near-interface oxygen vacancy in a-Al₂O₃/a-InGaZn₄O₇, layer: amorphous InGaZn₄O₇, distance from interface 2: 3.8 Å, bonded atoms: 1 Ga + 1 In + 1 Zn by r2SCAN meta-GGA (remark: one site in one model; a metastable level in HSE06; the glass itself may hold the carrier; the defect moves or rebonds away from this site; a nearby site is lower; a lower state of another sort isn't counted; not converged with the cell's size; a lower structure may be missing; the same calculation in HSE06 missed its lab check) => +2/+1 CTL referenced to the VBM of amorphous InGaZn₄O₇ 0.93 eV
V_O with 2 added H near the a-HfO₂/a-InGaZn₄O₇ interface, 0.6 angstroms inside the InGaZn₄O₇ (amorphous) from interface 1 by HISS (remark: one site in one model; a metastable level in HSE06; the same calculation in HSE06 missed its lab check) => +1/0 CTL referenced to the VBM of amorphous InGaZn₄O₇ 2.36 eV